Calculated properties

Task: estimate the PBEsol on HSE06 geometries result for S on N's site next to a vacancy of Al in wurtzite AlN in P63mc (charge +1, spin 3/2, about Cs symmetry, nucleus: Al with 4 N at 1.88 to 1.89 Å, 1.88 Å from the atom with the most spin, mean of 2 alike, the higher in isotropic coupling's size of 2 such) (remark: the ground state is unsure; the isotropic part lacks core polarization).
Answer: a_iso(²⁷Al) -8.45 MHz and ²⁷Al anisotropic hyperfine constant b (A∥ = a + 2b) 0.30 MHz

Task: estimate the HSE06 result for the N(O)–Vac(Al) complex in theta-Al2O3 (charge -2, spin 1, on the Al site with 4 O at a mean 1.77 Å and the O site with 3 Al at a mean 1.83 Å, about Cs symmetry, nucleus: Al with 6 O at 1.84 to 1.96 Å, part of the defect, 3.53 Å from the atom with the most spin) (remark: the isotropic part lacks core polarization).
Answer: a_iso(²⁷Al) -0.17 MHz and ²⁷Al anisotropic hyperfine constant b (A∥ = a + 2b) 0.45 MHz